double perovskite strontium yttrium niobate by r²SCAN → ρ 5.34 g/cm^3, E_hull (compound itself excluded from the hull) -34 meV atom⁻¹, cohesive energy (E_coh) 6.51 eV/atom